compound	system	theory	remark	palladium-fluorine distance in the transition-state geometry, for the bond that forms [Å]	Pd–F distance at the saddle point, shorter of two bonds broken by the reaction [Å]	Pd-F interatomic distance at the saddle point, longer of two bonds the reaction breaks [Å]	minimum possible magnitude of the TS imaginary frequency [cm^-1]
Pd(111) bearing 1.0 terrace F per nm²	etch step *Pd + *F → PdF(g) (the Pd is an adatom, and takes F from the terrace), surface area of 1.05 nm² per cell	r2SCAN+rVV10	r2SCAN+rVV10's magnetism here may be an artefact	2.53	2.17	2.53	97